compound  symmetry  system  functional  remark  result
SnGeO₄  -  two-dimensional crystal  r2SCAN  -  average nearest-neighbor distance 1.955 Å; out-of-plane distance between the outermost atoms 1.967 Å; cell length a 3.036 Å; cell length b 5.263 Å; mean distance d_avg of the 3 nearest atoms from the O site 2.010 Å
MnFe₅Ni₂  Pmmm  -  r2SCAN  -  ρ 7.937 g/cm³; average nearest-neighbor distance 2.463 Å; cell length a 4.030 Å; cell length b 4.094 Å; lattice parameter c 5.726 Å; mean distance d_avg of the 14 nearest atoms from the Ni site 2.650 Å
LGSe  P4̄m2  -  HSE06  doubtful: it includes the strain energy of another functional's geometry  enthalpy of formation -1.03 eV per atom
TiVGe₂  Pmm2  +1.5% (100) biaxial strain  LAK  -  DOS within ~0.2 eV of EF 0.578 states/eV per atom; ⟨vF⟩ 4.695 10⁵ m/s
Mo₃Ru₄Co  Cmm2  -  OFR2  -  enthalpy of formation 0.12 eV per atom
CdScAlS2Te2  C2  -  r2SCAN  -  mean distance d_avg of the 4 nearest atoms from the Sc site 2.636 Å
Ga₇AlSe₅S₃  P3m1  -  r²SCAN+D3(BJ)  -  atomic volume 23.4 Å³ per atom
LaPdPtGe₂  C2  -  r2SCAN  -  DOS within ~0.4 eV of EF 0.490 states/eV per atom
La₂SSe₂  C2/m  -  PET-MAD-S 1.6 (machine-learned potential)  -  enthalpy of formation -2.31 eV per atom
Chevrel-phase UMo₆S₈  -  +3% (101̄0) biaxial strain  PBEsol+D3(BJ)-ATM  doubtful: the result may have an error that comes from the set-up or the analysis  maximum local spin moment 2.078 μ_B
WAlO₄  C2/m  +2.4% (001) biaxial strain  r2SCAN  -  elastic strain energy 14.83 meV per atom; ⟨σ∥⟩ (tension positive) 10.05 GPa
Mg₄CuZnGa₂  R3̄m  -  r2SCAN  -  ρ 4.406 g/cm³; average nearest-neighbor distance 2.782 Å; cell length a 4.599 Å; lattice parameter c 22.57 Å; mean first-shell distance at the Mg site 2.930 Å
Ga₅Al₃TeSe₇  P3m1  -  HSE06+D3  -  cell length a 3.792 Å; lattice parameter c 33.24 Å; ρ 4.453 g/cm³; average nearest-neighbor distance 2.468 Å; minimum first-shell coordination distance d_min of Te 2.594 Å; longest Te bond length in the first coordination shell 2.594 Å
SnGeS₂Se₂  Cm  -1% (100) biaxial strain  r²SCAN+D3(BJ)  -  calculated electronic band gap 0.61 eV
InScPt₂Ga₂  P3̄m1  at p = 2.5 GPa  r2SCAN  -  cell length a 4.373 Å; lattice parameter c 6.165 Å; ρ 11.21 g/cm³; average nearest-neighbor distance 2.660 Å; minimum first-shell coordination distance d_min of Pt 2.529 Å; longest Pt bond length in the first coordination shell 3.308 Å
ErPdAs2  P4/nmm  -  PBEsol  not the ground state  atomic volume 18.6 Å³ per atom
PbMn₂S₆  P3̄1m  -  PBEsol  not the ground state  bulk modulus B 60 GPa
TaV₅Nb  P1̄  at p = 10 GPa  r2SCAN  -  longest V bond length in the first coordination shell 3.225 Å; volumetric strain -4.784 %
Be₃ZnTe₃S  Imm2  Cm chemical order, 42% hetero-pairs  PET-OMAD-S+D3(BJ) (machine-learned potential)  -  polycrystalline shear wave velocity 2.687 km s⁻¹; Debye temperature (elastic) 324.5 K
silver(I) oxide  R3̄m  +3.6% biaxial (0001) strain at constant perpendicular cell length  vdW-DF2  -  DOS within ~0.2 eV of EF 0.794 states/eV per atom; elastic strain energy 15.56 meV per atom; ⟨σ∥⟩ (tension positive) 3.802 GPa
calcium ferrite-type CaAl₂O₄  -  -  GLLB-SC  -  electron effective mass m* 0.92 m_0
Ba2SrRuS6  I4/m  -  r2SCAN  -  net magnetic moment μ 0.00 μB per atom
CdPbO₃  R3̄  -  B1WC  -  calculated lowest direct band-gap energy E_dir 1.090 eV
alpha-SrSiO3  C2/c  +2.4% uniaxial strain along [010]  r2SCAN  -  elastic strain energy 2.019 meV per atom; longitudinal stress in uniaxial tension (+) or compression (−) 1.965 GPa